DFT results

1. tetragonal CaY₄Cu₄Zn (space group P4/m, No. 83): r2SCAN meta-GGA formation energy -0.22 eV/atom
2. monoclinic LuZnGaO₄ (space group P2₁/c, No. 14): HSE06 hybrid DFT average volume per atom 12.0 Å³/atom
3. tetragonal TiZnGa₂ (space group P4/mmm, No. 123): r2SCAN meta-GGA bulk modulus K 117 GPa
4. RbTaTeO6 (space group Imma): HSE06 hybrid DFT formation energy -2.00 eV/atom
5. monoclinic MnCr₃O₆ (space group P2₁, No. 4): r2SCAN+U formation energy -2.26 eV/atom
6. tetragonal Na₄W₁₁Si₁₈ (space group I4/mmm, No. 139): r2SCAN+rVV10 formation energy -0.21 eV/atom
7. monoclinic Tl₆HgMoP₈O₁₆F₁₆ (space group C2/m, No. 12): HSE06 hybrid DFT calculated minimum vertical gap between the valence and conduction bands 2.78 eV
8. cubic BaSrNiWO₆ (space group F4̄3m, No. 216): HSE06 (on a learned potential's structures, which DFT didn't relax again where its forces were small, with any size correction from that potential's own relaxations, and in HSE06's lattice) (remark: here with no correction for the supercell's size) HSE06-calculated migration energy Em of Cu_i along the easiest route 0.79 eV
9. K3BiO3 (space group I-43m): r2SCAN meta-GGA density ρ 4.07 g/cm^3, cohesive energy 3.43 eV/atom
10. orthorhombic YTi₂O₄ (space group Cmcm, No. 63): r2SCAN meta-GGA largest local moment 0.22 μ_B, μ_0M_s 0.00 T, E(lowest non-FM order) − E(FM) -26 meV per magnetic atom
11. (210)-oriented orthorhombic Zr₃Ni surface (space group Pnma, No. 62), without spin polarization: r2SCAN meta-GGA work function 3.73 eV
12. NbSeS2 (space group P-1): HSE06 hybrid DFT calculated energy gap 0.57 eV